DFT results

r²SCAN predicts that an O atom (bonded to 2 Ga and 1 Zn; 2.53 Å from the defect) at an O vacancy (charge 0; the missing O was bonded to 1 Ga and 3 Zn; nearest metals Zn at 1.5 Å, Zn at 1.6 Å, Zn at 1.9 Å, Ga at 1.9 Å and Zn at 3.7 Å) in non-crystalline Ga-Zn oxide of metal composition Ga:Zn = 1:1 (remark: not checked against measurements; a learned potential made the glass; with the core hole its sign may differ) has a ΔEB(O 1s, initial state) with respect to the pristine-film O average of -0.15 eV and a change in the atom's initial-state O 1s binding energy on introducing the defect of 0.37 eV. r²SCAN gives an O vacancy (charge +2) in non-crystalline In-Zn oxide of metal composition In:Zn = 1:2 (remark: not checked against measurements; a learned potential made the glass; without the cell's charged background, about 0.2 eV higher per unit of positive charge; with the core hole its sign may differ; some sites aren't minima in HSE06; some sites include a lasting rearrangement of the glass) an initial-state O 1s binding energy shift (averaged over O atoms within 4 Å of the defect, relative to the same atoms in the defect-free structure, mean of 31 sites) of 0.18 eV, an O 1s core-level shift ΔEB in the initial-state approximation, averaged over all O within 4 Å of the defect and referenced to those atoms without the defect (lowest value among 31 sites) of -0.04 eV and an O 1s core-level shift ΔEB in the initial-state approximation, averaged over all O within 4 Å of the defect and referenced to those atoms without the defect (highest value among 31 sites) of 0.41 eV.